Computed values

Compound	Symmetry	Case	Functional	Remark	Result
the 180° domain wall on (21-30) in wurtzite ZnS	-	an IDB* with a kink every 2½ cells, whose step moves those kinks, at -4% biaxial strain across the polar axis	r2SCAN+rVV10	-	⟨d(Zn)⟩ in the domain interior 2.287 Å; mean Zn bond length at the domain wall 2.279 Å; Zn mean bond length (moving domain wall, transition state) 2.274 Å
wurtzite AlN with Mg on 16.7% of the cation sites and Hf on 16.7% of the cation sites	-	(0001) film at -1% biaxial strain, one quasi-random Al32Mg8Hf8N48 cell	DFT-LDA	the same calculation in r2SCAN+rVV10 missed its lab check	kt² 16.2 %
substrate-free (-201) film of beta-Ga2O3 (C2/m) made up of 6 cationic layers	-	orientation referred to a 12.2 Å × 3.0 Å × 5.8 Å cell, 2×1 periodic cell, after adsorption of 1 H2O per 45 Å² on each face	r2SCAN+rVV10	not checked against measurements	relative change in interlayer spacing from the bulk value for cation layers 1 and 2 (layer 1 at the surface, mean of the two faces) -10.1 %; relative change in interlayer spacing from the bulk value for cation layers 2 and 3 (layer 1 at the surface, mean of the two faces) 2.0 %; relative change in interlayer spacing from the bulk value for cation layers 3 and 4 (layer 1 at the surface, mean of the two faces) 1.0 %
baddeleyite (zirconia)	-	Co_Zr, net magnetization 5 μB (q = +2), 4 μB (q = +1)	HSE06 hybrid DFT	the same atoms are lower as another defect; the spin is unsure; from an extrapolated curve; such values missed their lab check	reorganization energy in charge state +2, from the optimized geometry of charge state +1 1.02 eV; Huang–Rhys factor in charge state +2, starting from the geometry of charge state +1 25
gas-phase reaction [In(OEt)3]2 → 2 In(OEt)3	-	-	PBE0-D3(BJ)	not checked against measurements	enthalpy of dissociation at 298 K 220.6 kJ/mol; entropy of reaction at 298 K and 1 bar 222 J/(mol K)
gas-phase dissociative ionization e⁻ + MoCp(CO)3 → Mo(CO)3⁺ + Cp + 2 e⁻	-	-	PBE0-D3(BJ)//ωB97X-D3(BJ)	not checked against measurements	thermodynamic threshold energy at 0 K 11.90 eV
bare Mo(110) slab	-	O atom (bonded to H and C, and to Mo of the surface) of intact adsorbed CF3COOH, at a coverage of 0.89/nm²	PBEsol ΔSCF on r2SCAN+rVV10 geometries	not checked against measurements	ΔBE(O 1s) vs. O bonded to H and C in CF3COOH(g), bare-surface work function added -3.19 eV
a-Si3N4 slab terminated by NH2 (4.3 nm⁻²) and NH (4.3 nm⁻²)	-	reaction [CH3O3S]* + Mo(CO)6 → [CH3O3S]Mo(CO)5* + CO at a full inhibitor layer of methanesulfonic acid (bound by MeSO3H + NH2* → CH3SO3* + NH3; 3.4 per nm²), surface cell area 1.16 nm²	rev-vdW-DF2//r2SCAN+rVV10	not checked against measurements; its edge-sharing tetrahedra may be unusually reactive; one patch of a glass that a learned potential made; the slab has a lower form	TS energy relative to separated reactants 0.83 eV; activation barrier from the adsorbed state 1.35 eV; E(adsorbed products) − E(separated reactants) 0.60 eV; energy of the separated products relative to the separated reactants 0.60 eV
gaseous IrF(CO)3	-	name: tricarbonylfluoroiridium	ωB97M-V without VV10//ωB97X-D3(BJ)	not checked against measurements	isotropic static electronic polarizability 12.1 Å3
reaction Ti(N(CH3)2)2(NH3)* → Ti(N(CH3)2)2* + NH3* on N/Ti-terminated TiN(100)	-	-	harmonic transition-state theory on optB88-vdW//rev-vdW-DF2	the same calculation in rev-vdW-DF2 missed its lab check on barriers	log10 of the rate constant of the forward reaction in s⁻¹ at 200 °C 6.9; log10 of the rate constant of the forward reaction in s⁻¹ at 300 °C 7.9; log10 of the rate constant of the forward reaction in s⁻¹ at 400 °C 8.6; log10 kb (s⁻¹ per site, unit coverages) at 300 °C 7.3
quartz (silica)	P3221, no. 154	F_O-Ge_Si associate, charge 0, spin 1/2, about C1 symmetry, nucleus: O with 1 Si at 1.60 Å and 1 Ge at 1.75 Å, 1.75 Å from the atom with the most spin	HSE06 hybrid DFT	-	p-orbital spin population in the atom's PAW sphere 0.081 electrons
SiH3(NMe2) adsorbed on AlN(0001), with NH2 on three in four of the top Al atoms and NH3 on the rest	-	not dissociated, surface concentration 1.00E14 cm-2	r2SCAN+rVV10	the slab has an unscreened polarization field	minimum non-bonding separation of adsorbate N from surface H 2.48 Å; maximum change in Si–N bond length upon adsorption 0.017 Å
reaction TiH⁺(g) → Ti⁺(g) + H(g)	-	-	ωB97M-V//ωB97X-D3(BJ)	not checked against measurements	dissociation energy D_0 2.37 eV
Cs4Au7Sn2	R-3m, no. 166	r2SCAN-relaxed structure	r2SCAN + Boltzmann transport with a constant mean free path	this method missed its lab check	Hall carrier density at 295 K from the absolute value of the average Hall coefficient 0.539 ×10²² cm⁻³; Hall mobility per nm of mean free path at 295 K 2.31 cm2/V·s
SiH3 adsorbed on Ru(0001) precovered with 1.9 acac per nm²	-	1.59 nm² cell, acac: acetylacetonate	optB88-vdW//rev-vdW-DF2	the same calculation in rev-vdW-DF2 missed its lab check on clean surfaces; a bond is so stretched that an adsorbate may be little more than its pieces	formation energy w.r.t. SiH4(g) + H2(g) -2.17 eV
reaction GeH2(OH)2(g) → GeH2(OH)(g) + OH(g)	-	-	ωB97M-V//ωB97X-D3(BJ)	not checked against measurements	bond strength (BDE, 0 K) 4.41 eV